At the GGA-PBEsol level, zinc replacing manganese (site 2 of 3) in Mn3Fe2Pd2Ni3 (P4mm, No. 99) (16.7% Zn doping) shows a density of states within about 0.4 eV of the Fermi level of 0.789 states/eV per atom, a spin polarisation near the Fermi level of -29.23 %, a net spin moment of the cell of 34.13 μB and a largest spin moment on one atom of 3.528 μB. At the PBEsol+D3(BJ) level, the (001) surface of HgSn3SbAs (P21/m) (8.9 Å film) (remark: doubtful: it includes the strain energy of another functional's geometry) shows a surface energy of 0.79 J/m². According to r2SCAN+rVV10, Tl2ZrBr6 (R-3) has a lattice constant a of 7.467 Å, a lattice constant c of 17.75 Å, a density of 5.692 g/cm³, a mean distance to the nearest neighbour of 2.783 Å and a mean spacing of the layers of 5.917 Å. At the GGA-PBEsol level, a neutral tellurium-on-selenium antisite defect in Zn2SeTe (P3m1, No. 156) (36-atom cell, μi = μi(pure element)) shows a defect formation energy of 0.47 eV. At the DFT-LDA level, a (10-10)-oriented surface of hexagonal cadmium telluride (thickness t = 15.8 Å) shows an ionization potential of 5.45 eV. In experiments on CdTe (F-43m), the ionisation energy is 5.8 eV. According to r2SCAN meta-GGA, La3Mo2WN6 (C2/m, No. 12) has a transverse speed of sound in a polycrystal of 3.769 km/s and an elastic Debye temperature of 511.3 K. At the r2SCAN meta-GGA level, the (110) surface of V4Cr5 (I4/mmm) (12.2 Å film) shows a surface energy of 3.07 J/m². At the r2SCAN meta-GGA level, cobalt replacing aluminum in G-phase MnAl12 (4.17% Co doping) shows a density of states within about 0.4 eV of the Fermi level of 0.431 states/eV per atom.